At the LAK on r2SCAN geometries level, an In atom (bonded to 5 O; to 6 O without the defect; 3.46 Å from the defect) at an O vacancy holding two H (charge +2; as one H on metal and a hydroxyl; the missing O was bonded to 2 In and 1 Ga; nearest metals Ga at 1.8 Å, In at 2.4 Å, Zn at 2.9 Å, In at 3.0 Å and In at 3.7 Å) in amorphous InGaZnO4 (cooled at 270 K/ps) (remark: such values missed their lab check, which had only other elements; a learned potential made the glass) shows a quadrupole coupling C_Q of ¹¹⁵In of 204 MHz.